DFT results

We ran r²SCAN+U on Fe5Ge6H3K2O22 [P3, trigonal] and found that its bulk modulus K is 152 GPa.
We ran r2SCAN meta-GGA on BFe2P [P21, monoclinic] and found that its bulk modulus K is 191 GPa.
When NiIr5 [Pmmn] is calculated with r2SCAN meta-GGA, the bulk modulus K is 345 GPa.
When HfN3W [Pnma, orthorhombic] is calculated with r2SCAN meta-GGA, the bulk modulus K is 323 GPa.
When Ba3SrTi2Tc2O12 [Pn-3m] is calculated with r2SCAN meta-GGA, the bulk modulus K is 184 GPa.
When ScBeCH [P63mc, hexagonal] is calculated with r2SCAN meta-GGA, the bulk modulus K is 144 GPa.
We ran r²SCAN+U on Ca2Cu4FeLiO8 [P-4m2, tetragonal] and found that its bulk modulus K is 144 GPa.
Measurements on Fe2MnO4 (spinel, Fd-3m) find a bulk modulus of 185 GPa. We ran r²SCAN+U on Fe2MnO4 [P3m1, trigonal] and found that its bulk modulus K is 101 GPa.
When AlB4Fe [P6/mmm, hexagonal] is calculated with r2SCAN meta-GGA, the bulk modulus K is 201 GPa.
When Tb2FeCoC2 [P42/mcm] is calculated with r2SCAN meta-GGA, the bulk modulus K is 129 GPa.
When ordered CdTe0.25Se0.75 [Pmm2, orthorhombic] is calculated with r²SCAN+rVV10, the bulk modulus K is 51 GPa.
When CoNTi [P4/nmm, tetragonal] is calculated with r2SCAN meta-GGA, the bulk modulus K is 245 GPa.
We ran r2SCAN meta-GGA on Co2Pd5Pt2Sn [Cmmm, orthorhombic] and found that its bulk modulus K is 185 GPa.
When V2Pd2Pt [Immm] is calculated with r2SCAN meta-GGA, the bulk modulus K is 190 GPa.
When FRe3Se4 [C2/m, monoclinic] is calculated with r²SCAN+rVV10, the bulk modulus K is 46 GPa.
When O4TaW [I41md, tetragonal] is calculated with r2SCAN meta-GGA, the bulk modulus K is 287 GPa.
When ordered CuGe0.25Si0.75O3 [Pmm2, orthorhombic] is calculated with r²SCAN+U+rVV10, the bulk modulus K is 64 GPa.
When C14 Al2Zr [P63/mmc, hexagonal] is calculated with DFT (PBEsol), the bulk modulus K is 120 GPa.
When Heusler AlCu2Hf [Fm-3m, cubic] is calculated with r2SCAN meta-GGA, the bulk modulus K is 149 GPa.
We ran r2SCAN meta-GGA on CrRuY [Imma, orthorhombic] and found that its bulk modulus K is 113 GPa.
When TaNbIr6 [P4/mmm] is calculated with r2SCAN meta-GGA, the bulk modulus K is 346 GPa.
When GaInS3 [Cc, monoclinic] is calculated with r2SCAN meta-GGA, the bulk modulus K is 28 GPa.
Experimentally, F2Mn (rutile, P42/mnm) has a bulk modulus of 89.1 GPa (293 K, isothermal, Hill average of single-crystal constants, pulse ultrasonic). When cotunnite-type F2Mn [Pnma, orthorhombic] is calculated with r²SCAN+U, the bulk modulus K is 85 GPa.
We ran r²SCAN+U on NaCu2O2 [Pnma] and found that its bulk modulus K is 74 GPa.